Within PBEsol ΔSCF on r²SCAN+rVV10 geometries, a surface Al atom (bonded to 3 O, and to C and Al of the adsorbate; 0.4 Å above the adsorbate-free surface's top heavy atom) beside intact adsorbed AlEt3 on pristine (0001) facet of α-phase Al2O3 (coverage 0.73 per nm²) (remark: its lab check passed, but had no case like this; at best metastable, as a reacted form is lower) is found to have a core-level Al 2p3/2 binding-energy shift (relative to the substrate's own line) of -0.49 eV.